alpha-aluminum(III) oxide, C_{Al}-Vac_{Al}, charge -1, spin 1/2, about C1 symmetry, nucleus: Al with 6 O at 1.80 to 2.05 Å, 1.94 Å from the atom with the most spin by HSE06 (remark: the isotropic part lacks core polarization) → ²⁷Al isotropic hyperfine coupling constant -19.7 MHz, axial part b of the aluminum-27 hyperfine interaction (A∥ = A_iso + 2b) 1.02 MHz
wurtzite AlN (P63mc), Si on Al's site, charge 0, spin 1/2, about Cs symmetry, nucleus: Al with 4 N at 1.88 to 1.91 Å, 5.22 Å from the atom with the most spin, mean of 2 alike by DD-PBE0 on HSE06 geometries (remark: this charge is never the stable one; the isotropic part lacks core polarization) → ²⁷Al isotropic hyperfine coupling constant 33.4 MHz, axial part b of the aluminum-27 hyperfine interaction (A∥ = A_iso + 2b) 1.08 MHz